Calculated properties

[r²SCAN] ScNiSn3 (Cmmm): calculated band-gap energy = 0.0 eV
[r²SCAN+rVV10] SnPb₃Se₄ (P4/mmm, #123): calculated band-gap energy = 0.0 eV
[r²SCAN] CaScSn6 (P4/mmm): calculated band-gap energy = 0.0 eV
[HSE06] HoTl₂RbBr₆ (R3, #146) (remark: 4f levels left out): calculated band-gap energy = 4.8 eV
[HSE06] Mn₃SiO₄F₂ (Pnma, #62): calculated band-gap energy = 4.1 eV
[r²SCAN] BiRh₂Mg (Fm3̄m, #225): calculated band-gap energy = 0.0 eV
[HSE06] NpPb₂Rb₃S₆ (C2/m, #12): calculated band-gap energy = 1.4 eV
[HSE06] CuSmOTe (P4/nmm, #129) (remark: 4f levels left out): calculated band-gap energy = 2.2 eV
[r²SCAN] NiSi (Pmmn, #59): calculated band-gap energy = 0.0 eV; vs observed: NiSi (Pnma): band gap 0 eV (metallic, no gap)
[HSE06] Ti₂AmLiO₆ (Pmc2₁, #26): calculated band-gap energy = 3.2 eV
[HSE06] RbNiRhF6 (P312): calculated band-gap energy = 4.7 eV
[HSE06] N₂H₈TiP₄O₁₃ (P1̄, #2): calculated band-gap energy = 4.8 eV
[HSE06] Mo₃NaFr₂F₁₂ (R3̄m, #166): calculated band-gap energy = 3.5 eV
[r²SCAN] AlZnNa₂F₇ (Imma, #74): calculated band-gap energy = 5.6 eV
[r²SCAN] InAg₂Mg₃ (P4/mmm, #123): calculated band-gap energy = 0.0 eV
[HSE06] Ba2Pu3O8 (C2/m): calculated band-gap energy = 2.6 eV